Compound	Symmetry	Case	Method	Computed minimum direct energy gap [eV]
Ba3In2Bi4	-	(010) film, about 7 Å thick (on the ordered crystal's own axes), with Ga for the outermost In	HSE12s	0.532
hexalithium uranate	R-3m, #166	-	PBEsol+SOC	1.860
Rb2Cd2OSe2(010) slab	C2/m, #12	film 10.6 angstroms in thickness	MS0	1.940
LiInSi2O6 pyroxene(001) slab	-	film 5.1 angstroms in thickness	HSE12	3.476